First-principles data

At the MACE-MPA-0 (machine-learned potential) level, Cd3HgZnSe5 in Cm (remark: without LO-TO splitting) shows an ω_max(Γ) of 194 cm-1. At the PBEsol level, GeSiCSn in P3m1 (+2.4% uniaxial strain parallel to [0001]) shows a ⟨ε⊥⟩ of -0.310 %. At the PBE level, MoWO6 in P4mm (-1.5% uniaxial strain along [100]) shows a volume per atom of 14.3 A^3/atom. At the PET-OMat-S (machine-learned potential) level, CsCl-type VMn shows a K0 of 222 GPa. At the r²SCAN level, ordered Ta0.5Nb0.5N in Pm (+1% uniaxial strain parallel to [100]) shows a maximum first-shell bond length around niobium of 2.193 Å and a ⟨ε⊥⟩ of -0.246 %. According to PBE, PbZn4Se5 in R3m (remark: doubtful: it includes the strain energy of another functional's geometry) has an E_form of -0.59 eV/atom. At the MACE-MPA-0 (machine-learned potential) level, ordered Hf0.5Ti0.5O2 in I-4m2 shows a volume per atom of 13.0 A^3/atom. At the PBE level, NaLiClBr in R3m (-2.25% uniaxial strain parallel to [0001]) shows a volume per atom of 21.8 A^3/atom.